| compound | space group | method | remark | formation energy per atom [eV/atom] |
|---|---|---|---|---|
| cubic InRh2Ta | Fm-3m | RPA@r2SCAN | doubtful: it includes the strain energy of another functional's geometry | -0.45 |
| trigonal In3Ba3Ge2SbO14 | P321 | SevenNet-l3i5+D3(BJ) (machine-learned potential) | - | -2.09 |
| monoclinic AlZnLa | C2/m | MACE-MPA-0 (machine-learned potential) | - | -0.36 |
| rhombohedral AlCo3Ti2 | R-3m | PBEsol | - | -0.43 |
| rhombohedral Al2CO | R-3m | r²SCAN | - | -1.45 |
| rhombohedral Al2InBAs4 | R3m | MACE-MPA-0 (machine-learned potential) | - | -0.09 |
| Hf3Se2S3Te | P1 | PET-OMat-S+D3(BJ) (machine-learned potential) | - | -1.43 |
| triclinic PtTeCl2 | P-1 | r2SCAN+rVV10 | - | -0.64 |
| Rb2SeBr4 | I4/mmm | HSE06 | - | -1.20 |
| orthorhombic MnNb5 | Cmmm | RPA@r2SCAN | - | -0.01 |
| tetragonal Cd4MgTe5 | I-4m2 | PET-OMat-S (machine-learned potential) | - | -0.55 |
| MgCdSi2As4 | I-4 | PBEsol | - | -0.19 |